1. Ru2Al3 (I4/mmm, tetragonal), [100] axis strained uniaxially by +2%: PBEsol lowest optical phonon frequency at Γ (imaginary shown as negative) 141.3 cm-1
2. Cu5Ge (Cmmm, orthorhombic): PBEsol lowest optical phonon frequency at Γ (imaginary shown as negative) 131.4 cm-1
3. Co2Ni3Ag (P4/mmm), +1.5% biaxial strain in the (001) plane: r2SCAN lowest optical phonon frequency at Γ (imaginary shown as negative) 87.90 cm-1
4. C54 TiGe2 (Fddd), -1% biaxial strain in the (001) plane: PBEsol lowest optical phonon frequency at Γ (imaginary shown as negative) 98.95 cm-1
5. CsSrBiBr6 (P312, trigonal): PBEsol lowest optical phonon frequency at Γ (imaginary shown as negative) 12.25 cm-1, average high-frequency dielectric constant 3.120, directionally averaged long-wavelength refractive index 1.766, Δn (n_e − n_o) -0.105
6. 3C-BaOsO3, at p = 4 GPa: HSE06 lowest optical phonon frequency at Γ (imaginary shown as negative) 132.2 cm-1
7. GaNbO4 (F-43m, cubic), [110] axis strained uniaxially by -0.75%: N12 lowest optical phonon frequency at Γ (imaginary shown as negative) 32.01 cm-1, average high-frequency dielectric constant 2.359, directionally averaged long-wavelength refractive index 1.536
8. Ga2BP3 (P3m1, trigonal), ε_biax = -2.25% in the (0001) plane: PBEsol lowest optical phonon frequency at Γ (imaginary shown as negative) 73.59 cm-1, mean phonon thermal conductivity κ_ph at a temperature of 300 K 39.81 W m-1 K-1, in-plane (⊥ c) lattice thermal conductivity at 300 K 40.57 W m-1 K-1, c-axis lattice thermal conductivity at 300 K 38.29 W m-1 K-1, average lattice thermal conductivity of the isotopically pure crystal at 300 K 42.01 W m-1 K-1
9. Sn2Pb2S2TeSe (Pm): LDA lowest optical phonon frequency at Γ (imaginary shown as negative) 28.63 cm-1
10. KBrF2 (P63/mmc, hexagonal), at the lattice parameters of RbBrF2: PBE0-1/3+SOC lowest optical phonon frequency at Γ (imaginary shown as negative) 21.09 cm-1
11. Sn7Se2Te5 (C2/m), +3% shear strain between [100] and [010]: r2SCAN (remark: doubtful: differences from other cells or methods may come from unequal k-meshes, smearings or other settings) lowest optical phonon frequency at Γ (imaginary shown as negative) -61.21 cm-1
12. VPd7 (I4/mmm, tetragonal): GFN1-xTB (tight binding) lowest optical phonon frequency at Γ (imaginary shown as negative) 84.90 cm-1
13. Cs4Cu4Te3Se (Cm, monoclinic), [100] axis strained uniaxially by -4.5%: r2SCAN lowest optical phonon frequency at Γ (imaginary shown as negative) 15.59 cm-1, average high-frequency dielectric constant 4.231, directionally averaged long-wavelength refractive index 2.057
14. pyrite-type GeN2, ε_biax = +1% in the (001) plane: PBEsol lowest optical phonon frequency at Γ (imaginary shown as negative) 211.7 cm-1, average high-frequency dielectric constant 7.623, directionally averaged long-wavelength refractive index 2.761
15. Rh10SnPb (C2/m, monoclinic), [100] axis strained uniaxially by -2%: PBEsol lowest optical phonon frequency at Γ (imaginary shown as negative) 69.25 cm-1
16. NbNiPt (C2/c, monoclinic), ε_biax = +4.5% in the (001) plane: HSE06 lowest optical phonon frequency at Γ (imaginary shown as negative) 79.57 cm-1